Calculated properties

Cu₄La₃O₂P₄ [I4/mmm] by r²SCAN+rVV10 -> density of states within about 0.4 eV of the Fermi level 0.267 states/eV per atom
MoS₈TiW₂ [Pmm2], V_S⁰ (next to 1 Mo and 2 W), 24-atom host supercell by r²SCAN+SOC -> density of states within about 0.4 eV of the Fermi level 0.304 states/eV per atom
InNi₂Te [Pbcm] by HSE06 -> density of states within about 0.4 eV of the Fermi level 0.445 states/eV per atom
PRh₃Y [I4mm] by GAM (remark: doubtful: the average over energy may be far from the value at the Fermi level itself, and can even change the other way) -> density of states within about 0.4 eV of the Fermi level 0.643 states/eV per atom
RhPd7 [Fm-3m], neutral B interstitial, 32-atom cell by r2SCAN -> density of states within about 0.4 eV of the Fermi level 1.492 states/eV per atom
AuBaGeIn₂ [I4mm] by mBEEF -> density of states within about 0.4 eV of the Fermi level 0.345 states/eV per atom
CaCu₂Zr [P4/mmm], Cu_Zr⁰, 32-atom host supercell by r²SCAN+SOC -> density of states within about 0.4 eV of the Fermi level 0.736 states/eV per atom
SrAgZnSi2 [I-4m2], In substituting for Zn, 1 in 5 by HSEsol -> density of states within about 0.4 eV of the Fermi level 0.184 states/eV per atom